Calculated properties

crystal  symmetry  case  measured  functional  remark  computed VBM–CBM gap [eV]
AuZn  #51  -  AuZn (CsCl type, Pm-3m): band gap 0 eV (a metal, no gap)  HSE12  doubtful  0.00
ordered CGe₀.₅Si₂.₅  #156  -  -  hybrid DFT (HSE06)  -  0.00
BaCu₂O₂  #141  -  -  hybrid DFT (HSE06)  -  2.67
ordered AlTe₀.₅Se₀.₂₅S₀.₂₅  #160  -  -  r²SCAN+D3(BJ)  -  1.34
RuPtGaGe  #216  -  -  hybrid DFT (HSE06)  -  0.00
YTiIrZn  F-43m  -  -  r²SCAN-L  -  0.00
monoclinic ZnWO₄  -  +1.2% axial strain in the [001] direction  -  DD-r²SCANH  -  5.03
CoNiGaHg  Pmmm  -  -  DFT (r2SCAN)  -  0.00